Calculations on cubic Ir-Rh compound IrRh$_7$ in Fm$\bar{3}$m, no. 225 with PBEsol yield a unit-cell parameter a of 7.572 Å.